Simulation summary

[transition-state theory on rev-vdW-DF2//r2SCAN+rVV10 (no better than guessing on published processes)] bare Ru(0001) versus amorphous HfO2 with 6.7 OH per nm², initial uptake of tetrakis(dimethylamido)hafnium after the inhibitor 1,3-dimethylimidazol-2-ylidene (100 Pa; a layer with a one-molecule gap in each cell wherever it stays), precursor at 10 Pa (remark: this method missed its lab check on sticking probabilities; first steps on ideal surfaces, not a film's selectivity; one patch of a glass that a learned potential made; this approach missed its lab check on selectivity; uptake on Ru(0001) is rough): log10 of the uptake rate on Ru(0001) over that on HfO2 (150 °C) = -15.7, log10 of the uptake rate on Ru(0001) over that on HfO2 (250 °C) = -14.7, log10 of the uptake rate on Ru(0001) over that on HfO2 (350 °C) = -13.8